DFT results

## diffusion of subsurface H toward the Rh(111) surface, the most weakly bound atom of an adsorbed layer of 14.2 H atoms/nm² (8 per cell), with the others left on the surface, from its most stable site 2.15 to 4.3 Å deep to that up to 2.15 Å deep, no tunneling
rev-vdW-DF2 + harmonic transition-state theory results
remark: not checked against measurements
log₁₀(k/s⁻¹) at 200 °C: 7.4
log₁₀(k/s⁻¹) at 300 °C: 8.3
log₁₀(k/s⁻¹) at 400 °C: 9.0

## inward diffusion of H at the Mo(110) surface, the most weakly bound atom of an adsorbed layer of 14.3 H atoms/nm² (8 per cell), with the others left on the surface, from its most stable site up to 2.15 Å deep to that 2.15 to 4.3 Å deep, no tunneling
rev-vdW-DF2 + harmonic transition-state theory results
remark: not checked against measurements
log₁₀(k/s⁻¹) at 200 °C: 8.7
log₁₀(k/s⁻¹) at 300 °C: 9.5
log₁₀(k/s⁻¹) at 400 °C: 10.1

## outward diffusion of C at the Ir(100) surface, 1.7 C atoms/nm², from its most stable site up to 2.15 Å deep to that on the surface
rev-vdW-DF2 + harmonic transition-state theory results
remark: the real surface reconstructs, unlike this one
log₁₀(k/s⁻¹) at 200 °C: 12.1
log₁₀(k/s⁻¹) at 300 °C: 12.2
log₁₀(k/s⁻¹) at 400 °C: 12.4